Calculated properties

compound, symmetry, system, method, remark, result, measured
K2ZnSiTe4, #121, -, HSE06, -, calculated E_gap 1.76 eV, -
Y2GeBrCl, C2/m, -, LDA, -, V/N 25.6 Å^3/atom, -
V5Ni, #10, (001) plane strained biaxially by +0.5%, r²SCAN+rVV10, -, mean density of states in a window of roughly ±0.2 eV centred on E_F 1.178 states/eV per atom; elastic strain energy 0.576 meV atom⁻¹; avg. in-plane stress (+ = tension) 1.260 GPa, -
ordered Mg0.5Zn0.5S, #33, (001) plane strained biaxially by +1%, PBEsol, -, V/N 21.1 Å^3/atom, -
KLuS2, #166, keeping the KInS2 lattice, HSE06, -, calculated minimum direct band gap 4.131 eV, -
In3BN4, #215, external pressure of 9 GPa, PET-OMat-S (machine-learned potential), -, V/N 12.2 Å^3/atom, -
AgCuZnSiTe4, I-4, -, LDA, -, ΔE_f -0.11 eV atom⁻¹, -
BaLi2SiTe3Se, #8, -, LDA, -, m_e* 0.33 m0, -
PdTl2F6, #225, "under uniaxial strain of -2.25% in the [110] direction, other dimensions fixed", PET-MAD-S 1.6 (machine-learned potential), -, "elastic strain energy 1.038 meV atom⁻¹; uniaxial stress (+ tensile, − compressive) -0.865 GPa", -
CaCdZn5Se7, #160, -, r2SCAN, -, D_calc 4.890 g/cc; avg. NN distance r_NN 2.496 Å; lattice constant a 4.100 Å; lattice parameter c 72.22 Å; mean distance between the calcium site and the 4 closest atoms 2.754 Å, -
MgGa2SnN4, I-42m, -, PET-OMat-S (machine-learned potential), -, c44 111.8 GPa; Voigt-Reuss-Hill Poisson ratio ν_VRH 0.259; polycrystalline P-wave velocity 6.755 km/s; polycrystalline transverse sound velocity 3.850 km/s; Debye temperature derived from elastic moduli 542.0 K, -
BTeF, #156, -, HSE06+D3(BJ), -, calculated minimum direct band gap 3.487 eV, -
L12 Pt3In, #221, +2.25% [111] uniaxial strain, PBEsol, -, "mean density of states in a window of roughly ±0.2 eV centred on E_F 0.757 states/eV per atom; avg. Fermi velocity v_F 3.915 10⁵ m/s; elastic strain energy 6.117 meV atom⁻¹; uniaxial stress (+ tensile, − compressive) 5.414 GPa", -
KAuF6, #166, -, r2SCAN, -, lowest ω_opt(Γ) (< 0 if imaginary) -49.95 cm⁻¹; mean clamped-ion dielectric constant 2.447; static refractive index n(0) averaged over directions 1.564, -
SrMgAg2In2, #12, -, r2SCAN, -, calculated E_gap 0.00 eV, -
Ba2Ag2SeTeF2, #99, "+3% biaxial strain in (100), no Poisson relaxation", WC, -, calculated minimum direct band gap 0.931 eV, -
rock-salt CdSe, -, "+2.4% biaxial strain in (110), no Poisson relaxation", PBEsol, without LO-TO splitting, ω_max(Γ) 84 cm⁻¹, "unstrained CdSe (wurtzite, P63mc): zone-centre TO phonon = 172 cm⁻¹ (single crystal, E1)"
Ag6AsPS8, Pm, -2.4% uniaxial strain along [100], CHGNet 0.3.0 (machine-learned potential), -, lowest ω_opt(Γ) (< 0 if imaginary) 16.04 cm⁻¹, -
Sr2GeAl7, #115, -, LDA, -, calculated E_gap 0.00 eV, -
W2SnS3Se3, #8, -, SCAN+rVV10, doubtful, m_e* 0.50 m0, -
Ni3In, Pm-3m, "+2.4% uniaxial strain along [001], other dimensions held", r2SCAN, -, "mean density of states in a window of roughly ±0.2 eV centred on E_F 0.703 states/eV per atom; avg. Fermi velocity v_F 2.881 10⁵ m/s; spin polarisation near the Fermi level -63.52 %; maximum spin magnetic moment on a single atom 0.372 Bohr magnetons; elastic strain energy 5.015 meV atom⁻¹; uniaxial stress (+ tensile, − compressive) 5.242 GPa", -
NbV3CN3, #156, -, r2SCAN, -, D_calc 6.705 g/cc; avg. NN distance r_NN 2.085 Å; lattice constant a 2.818 Å; lattice parameter c 10.79 Å; mean distance between the vanadium site and the 6 closest atoms 2.082 Å, -
BaSrAsBr, #160, -, LDA, -, ΔE_f -1.70 eV atom⁻¹, -
ZrTi2S3Se3, P3m1, -, vdW-DF, -, mean density of states in a window of roughly ±0.2 eV centred on E_F 0.225 states/eV per atom, -